substitutional B on Si sites at the (113) twin boundary of C54-TiSi$_{2}$ (one impurity atom per 0.72 nm², a being the shortest cell edge and c the longest) was studied in r2SCAN (remark: not checked against measurements; the solute relaxes over 1 Å off that site), where its segregation energy from a substitutional site in bulk TiSi2 (negative if bound) (most stable site) equals -1.74 eV.